Simulation summary

compound; system; theory; remark; ¹⁷O C_Q [MHz]
InGaZnO₄ (amorphous, low density, 5.24 g/cm³); "O atom (bonded to 1 In and 2 Ga; 2.88 Å from the defect) at an O vacancy holding one H (charge -1; as H on metal; the missing O was bonded to 2 In and 1 Ga; nearest metals Ga at 1.8 Å, In at 2.2 Å, In at 2.5 Å, Ga at 3.2 Å and In at 3.5 Å)"; LAK on r2SCAN geometries; "such values missed their lab check; a learned potential made the glass; metals trap two of the electrons, and in HSE06 such forms are almost never as stable as charge +1; includes a lasting rearrangement of the glass"; 4.70